{"compound": "GaN", "system": "nitrogen self-interstitial next to a boron-for-gallium substitution (N_i–B_Ga), charge +2, spin 1/2, about Cs symmetry, nucleus: Ga with 4 N at 1.91 to 2.00 Å, 2.78 Å from the atom with the most spin, mean of 4 alike", "method": "DD-PBE0 on HSE06 geometries", "quadrupole coupling eQVzz/h of ⁶⁹Ga [MHz]": 31.4, "net spin on the atom (in its Voronoi cell) [electrons]": 0.022}
{"compound": "β-Ga2O3", "space_group": "C2/m", "system": "F on O's site next to a vacancy of Ga, charge -1, spin 1/2, on the Ga site with 4 O at a mean 1.84 Å and the O site with 3 Ga at a mean 1.91 Å, about Cs symmetry, nucleus: Ga with 4 O at 1.82 to 1.86 Å, 4.28 Å from the atom with the most spin", "method": "r²SCAN on HSE06 geometries", "quadrupole coupling eQVzz/h of ⁶⁹Ga [MHz]": 15.4, "net spin on the atom (in its Voronoi cell) [electrons]": 0.000}
{"compound": "InGaZnO4", "space_group": "P2/m", "system": "lithium-for-zinc substitution (LiZn), Ga and Zn ordered in rows, charge +1, spin 1, about C1 symmetry, nucleus: Ga with 5 O at 1.85 to 2.10 Å, 1.98 Å from the atom with the most spin, mean of 2 alike", "method": "HSE06 hybrid DFT", "quadrupole coupling eQVzz/h of ⁶⁹Ga [MHz]": 22.7, "field-gradient asymmetry η": 0.57, "net spin on the atom (in its Voronoi cell) [electrons]": -0.010, "net s spin on the atom (in its PAW sphere) [electrons]": -0.004, "net p spin on the atom (in its PAW sphere) [electrons]": -0.009, "net d spin on the atom (in its PAW sphere) [electrons]": -0.001}